{"compound": "Au adatom on Pt(100)", "method": "transition-state theory on r2SCAN+rVV10", "remark": "this method missed its lab check on barriers; the prefactor is assumed, and may be tenfold off", "rate per path of exchange with a surface atom (25 °C) [s⁻¹]": 130, "rate per path of exchange with a surface atom (100 °C) [s⁻¹]": 14000, "rate per path of exchange with a surface atom (250 °C) [s⁻¹]": 3.1e+06, "rate per path of exchange with a surface atom (400 °C) [s⁻¹]": 6e+07}
{"compound": "interstitial H in amorphous In-W oxide (In:W = 14:1)", "system": "18 sampled sites that can trap electrons, Fermi level at the conduction band minimum", "method": "DFT-r2SCAN", "remark": "a learned potential made the glass; not checked against measurements; single trapped electrons weren't searched, and may be lower in hybrids", "share of sites whose stable charge is +1 [%]": 100}
{"compound": "TaN", "space_group": "P-62m", "system": "I_i defect, I_N plus the kicked-out N atom, p_I2 = 1 bar, competing compounds not considered", "method": "PBEsol on rescaled r2SCAN geometries", "remark": "not checked against measurements; the small cell strains the interstitial, raising its energy", "log10 of the solubility in I atoms per host atom (100 °C)": -167.4, "log10 of the solubility in I atoms per host atom (400 °C)": -95.2, "log10 of the solubility in I atoms per host atom (800 °C)": -61.6}
{"compound": "(111) surface of silicon with every outermost atom terminated by a single hydrogen atom", "system": "etch step (*Si)GeF3 → *SiF + GeF2(g) (GeF2 leaving), simulation cell of 1.15 nm²", "method": "r2SCAN+rVV10", "change in the cell's outward dipole (at the transition state, from the surface before the step) [e Å]": 0.01, "Hirshfeld charge of the reacting Si atom (at the transition state) [e]": 0.10, "Hirshfeld charge of the reacting Ge atom (at the transition state) [e]": 0.46, "Hirshfeld charge of the reacting F atom (at the transition state) [e]": -0.17, "change in the cell's outward dipole (after the step, with any gaseous product gone, from the surface before the step) [e Å]": 0.45}
{"compound": "Ni3Al", "space_group": "Pm-3m", "system": "L12-ordered, fully relaxed [111] tensile test", "method": "DFT-PBEsol", "stiffness of the softest long-wavelength acoustic wave (at 7.5% tensile strain) [GPa]": 27.6, "stiffness of the softest long-wavelength acoustic wave (at 10% tensile strain) [GPa]": 17.8}
{"compound": "amorphous Si36O75H6 cell representing SiO2 with one OH per six silicon atoms", "system": "reaction Si-O + HBr → Si-Br + H-O of one molecule with one Si-O bond, attack on Si bonded to 4 O, cleaving one typical 1.59 Å bond to O that bridges 2 Si at 172°", "method": "r2SCAN on r2SCAN+rVV10 geometries", "remark": "not checked against measurements; the glass is a bond-switching model", "energy of the molecule beside the bond before it reacts (relative to the free gas and the empty glass) [eV]": 0.82}
{"compound": "F⁻ attack on a Ga(OH)F(H2O)-NHGa(OH)2(H2O) cluster representing GaN with Ga–N bond rupture in aqueous medium", "system": "extra explicit waters: 3, etchant: 1 M, path: new group binds to the metal first", "method": "ωB97M-V/SMD//B3LYP-D4", "remark": "this method missed its lab check; the metal has fewer neighbors than in many solids, so may react far more easily than its film; the metal may hold too few waters; ωB97M-V's barriers on metals are below measured ones; forms with a further bridge, which can be much lower, were left out", "Gibbs energy barrier at 25 °C (largest rise from the reactants or any minimum reached first) [kJ/mol]": 51.9, "log10 of the Eyring rate per bond in s⁻¹ (25 °C, 1 mol/L of etchant)": 3.7}
{"compound": "HfSiO4", "space_group": "I4_1/amd", "system": "Si_Hf defect, overall spin moment 0 μB when the defect charge is 0, 1 μB when it is -1", "method": "DD-r2SCAN", "remark": "such values missed their lab check", "relaxation energy (charge 0, from the geometry of charge -1) [eV]": 2.45, "Huang Rhys factor (charge 0, from the geometry of charge -1)": 52, "effective phonon energy (charge 0, along the 0/-1 configuration coordinate) [meV]": 44, "relaxation energy (charge -1, from the geometry of charge 0) [eV]": 2.18, "Huang Rhys factor (charge -1, from the geometry of charge 0)": 85, "effective phonon energy (charge -1, along the 0/-1 configuration coordinate) [meV]": 23}
{"compound": "Si0.5Ge0.5 (100) (2×1) dimer-reconstructed surface, one H per dimer atom, partly Cl-substituted (6.5 Cl/nm² in place of H)", "system": "recoil ejection of GeCl from the surface, GeCl with 3 Ge-Si bonds to the surface given 7.902 eV of translational energy straight out along the normal, its Ge starting 2.09 Å under the highest atom, single run in a 1.22 nm² cell at 0 K", "method": "r2SCAN molecular dynamics", "rise of the GeCl (at 14.89 fs) [Å]": 0.55, "rise of the GeCl (at 30.22 fs) [Å]": 1.05, "rise of the GeCl (at 47.61 fs) [Å]": 1.52, "rise of the GeCl (at 72.01 fs) [Å]": 2.06, "rise of the GeCl (at 95.86 fs) [Å]": 2.51, "rise of the GeCl (at 127.66 fs) [Å]": 3.03}
{"compound": "wurtzite AlN", "system": "Ag_Al defect, charge 0, spin 1, about C1 symmetry, nucleus: Al with 4 N at 1.87 to 1.89 Å, 1.87 Å from the atom with the most spin, the lower in axial coupling's size of 2 such", "method": "DD-PBE0 on HSE06 geometries", "remark": "the isotropic part lacks core polarization", "isotropic ²⁷Al hyperfine coupling a [MHz]": -9.12, "axial ²⁷Al hyperfine coupling b (A∥ = a + 2b) [MHz]": 0.28}
{"compound": "amorphous In-Ga oxide (In:Ga = 3:1)", "system": "In atom (bonded to 6 O at 2.08 to 2.56 Å), defect-free, quenched sample 6", "method": "DFT-r2SCAN", "remark": "such values missed their lab check, which had only other elements; a learned potential made the glass; the sign means little, as η is near 1", "quadrupole coupling C_Q of ¹¹⁵In [MHz]": -174, "field-gradient asymmetry η": 0.91}
{"compound": "ordered PbZr0.5Ti0.5O3", "space_group": "R3m", "system": "Fe_Zr defect", "method": "r2SCAN with HSE06 band edges", "remark": "such peaks were too low in GaN; this method missed its lab check on levels", "emission peak if radiative (hole capture at charge -2) [eV]": 1.95}
{"compound": "alpha-quartz GeO2", "space_group": "P3121", "system": "Cd on Ge's site", "method": "DD-RSH-CAM", "remark": "a charge may not be stable", "emission width at 300 K (electron capture at charge 0) [eV]": 0.79}
{"compound": "the gas-phase protolysis TaH3Cp2 + HCl → TaH2Cp2Cl + H2", "method": "PW6B95-D3(BJ)//ωB97X-D3(BJ)", "remark": "the same calculation in ωB97M-V missed its lab check on transition metals' reaction enthalpies", "reaction enthalpy at 298 K [kJ/mol]": -78.6}
{"compound": "RuSi", "space_group": "Pm-3m", "system": "vacancy-mediated silver diffusion, replacing silicon, with a silicon-site vacancy as its partner", "method": "DFT-r2SCAN", "remark": "not checked against measurements; activation energies built on it missed their lab check", "migration barrier (in all three dimensions) [eV]": 2.40, "top of the highest hop in which the guest moves (above the lowest guest-vacancy pair) [eV]": 2.40}
{"compound": "HfO2 with an interfacial layer of SiO2 on Si0.75Ge0.25(001) strained to match silicon", "system": "Si atom (bonded to 1 O at 1.62 Å, 1 F at 1.78 Å, 1 Si at 2.35 Å and 1 Ge at 2.44 Å; bonded to the added F; 0.3 Å into the Si0.75Ge0.25 from the Si0.75Ge0.25/SiO2 interface at the channel's upper face) at an O vacancy with added F (charge +1; at the Si0.75Ge0.25/SiO2 interface at the channel's upper face) in a stack", "method": "HSE06 ΔSCF", "remark": "atoms' shifts narrowly missed their lab check; one small model of the interface; the alloy is an ordered stand-in; the frozen core made Si's shifts 12% too large in test molecules", "core-level Si 2p binding-energy shift (relative to the mean line inside the Si0.75Ge0.25 without the defect) [eV]": 3.06}
{"compound": "non-crystalline In-Zn oxide of metal composition In:Zn = 1:3", "system": "O atom (neighbours Zn at 2.00 Å (which has 4 O), Zn at 2.00 Å (4 O), Zn at 2.09 Å (4 O), In at 2.16 Å (5 O); 3.21 Å from the defect) at an O vacancy (charge 0; the missing O was bonded to 2 In and 2 Zn; nearest metals In at 1.5 Å, In at 2.0 Å, Zn at 2.5 Å, Zn at 2.9 Å and Zn at 3.0 Å)", "method": "r2SCAN with a full core hole", "remark": "such values missed their lab check; a learned potential made the glass; includes a lasting rearrangement of the glass", "shift of the onset of the O K-edge absorption (relative to the same atom without the defect) [eV]": 0.34, "shift of the centroid of the O K-edge absorption (relative to the same atom without the defect) [eV]": 0.01}
{"compound": "the gas-phase abstraction Ni(tmeda)Cl2 + F → Ni(CH3N(CH3)CH2CHN(CH3)CH3)Cl2 + HF", "system": "tmeda: tetramethylethylenediamine", "method": "ωB97X-D3(BJ)", "C-H distance (reacting bond in the first reactant) [Å]": 1.11, "C-H Mayer bond order (reacting bond in the first reactant)": 0.93, "Hirshfeld charge on the Ni in the first reactant [e]": 0.28, "Hirshfeld charge on the C at the reaction site in the first reactant [e]": -0.02}
{"compound": "reaction Cu(hfac)(cod)* → Cu(cyclo[CH2CH2CHCHCH2CHCHCH])(hfac)* + H* on Al-terminated θ-CuAl2(001) precovered with 1.6 hfac per nm²", "system": "1.83 nm² cell, cod: 1,5-cyclooctadiene, hfac: hexafluoroacetylacetonate", "method": "harmonic transition-state theory on rev-vdW-DF2", "remark": "this method missed its lab check on clean surfaces' barriers; the barrier may be far too high, as the path may not begin at the reactant's lowest pose; the surface itself rearranges; the layer rearranges into a higher form than its reference, and a lower one may exist; the barrier may be too low, as DFT didn't follow the whole path; may be too fast, as any rise to the separated fragments isn't counted", "log10 of the reaction probability per collision from the gas (300 °C, if the layer doesn't block it)": -0.9}
{"compound": "ordered Hf0.5Zr0.5O2", "space_group": "Pc", "system": "(N_O + Al_Zr) complex, polar orthorhombic phase, Hf and Zr in alternate (001) planes, charge +3, spin 1/2, on the O site with 1 Hf and 2 Zr at a mean 2.11 Å, about C1 symmetry, nucleus: Hf with 7 O at 2.06 to 2.30 Å, 3.1 Å from the atom with the most spin", "method": "DFT-HSE06", "net spin on the atom (in its Voronoi cell) [electrons]": 0.010, "net p spin on the atom (in its PAW sphere) [electrons]": 0.002, "net d spin on the atom (in its PAW sphere) [electrons]": 0.006}
{"compound": "elementary step CH3C(O)CHC(CH2)O* + O* → CH2C(O)CHC(CH2)O* + OH* on Ir(100)", "method": "harmonic transition-state theory on RPBE//rev-vdW-DF2", "log10 of the forward rate constant in s⁻¹ (200 °C, per site at unit coverages)": 6.3, "log10 of the forward rate constant in s⁻¹ (300 °C, per site at unit coverages)": 7.5, "log10 of the forward rate constant in s⁻¹ (400 °C, per site at unit coverages)": 8.4, "log10 of the backward rate constant in s⁻¹ (300 °C, per site at unit coverages)": 3.9}
{"compound": "amorphous In-Ga-Zn-O (In:Ga:Zn = 5:1:3)", "system": "In atom (bonded to 5 O and 1 H; to 5 O without the defect; 1.90 Å from the defect) at interstitial H (charge -1; as H on metal; nearest metals In at 1.8 Å, In at 1.9 Å, Zn at 2.7 Å, Zn at 3.4 Å and In at 3.4 Å)", "method": "DFT-r2SCAN", "remark": "not checked against measurements; a learned potential made the glass; usually not the lowest form at this charge; includes a lasting rearrangement of the glass; without the cell's charged background, about 0.2 eV higher per unit of positive charge; with the core hole its sign may differ", "initial-state In 1s binding-energy shift (relative to its element's mean in the defect-free film) [eV]": 0.00, "initial-state In 1s binding-energy shift (relative to the same atom without the defect) [eV]": -0.08}
{"compound": "zinc-blende ZnS(110), with one H2S for each top Zn, a third of them split into SH and H", "system": "reaction S-H* + SiH3(NiPr2) → S-SiH3* + HNiPr2 (first ligand exchange), A = 1.22 nm² per surface cell", "method": "RPBE//r2SCAN+rVV10", "remark": "r2SCAN+rVV10 missed its lab check on barriers; a barrierless path may exist; a lower path may exist; the path ends above the lowest product, and the step's own rise may be far lower; the reference surface relaxed to a lower form", "overall barrier (largest rise from any state to a later one, desorption included) [eV]": 0.89}
{"compound": "I-covered ZrN(100) at a coverage of 1.2 I atoms/nm², starting from the clean surface", "system": "surface area of 0.84 nm² per cell", "method": "r2SCAN+rVV10", "number of broken back bonds in the cell": 0}